Simulation summary

| compound | case | functional | remark | minimum C–H bond length [Å] | largest bonded C–H distance [Å] | length of the C–N bond [Å] | vertical offset Δz from the highest non-H atom of the pre-adsorption surface [Å] |
|---|---|---|---|---|---|---|---|
| ZrO2(-111) (monoclinic, hydroxylated, 2.3 terminal OH + 2.3 bridging OH + 2.3 H2O per nm²) | C atom (in C9H24HfN3; bonded to 3 H and N; one of 3 alike) of the adsorbed product of the step O-H* + Hf(NEtMe)4 → O-Hf(NEtMe)3* + HNEtMe, coverage 0.75 per nm² | r2SCAN+rVV10 | the product may have lower forms | 1.09 | 1.10 | 1.45 | 2.8 |